DFT results

| compound | symmetry | system | theory | MLIP transition-state energy for N$_2$ dissociation on MLIP-relaxed structures [eV] | non-dissociative N$_2$ adsorption energy for structures optimised and evaluated with a machine-learning interatomic potential [eV] | MLIP energy of adjacent coadsorbed N$_2$ fragments (MLIP-relaxed structures) [eV] |
|---|---|---|---|---|---|---|
| CaRu2P2 | I4/mmm | (001) surface | PET-MAD | 3.29 | -0.41 | 2.11 |
| LaFe2Si2 | I4/mmm | (001) surface | PET-MAD | 1.26 | -0.47 | -0.07 |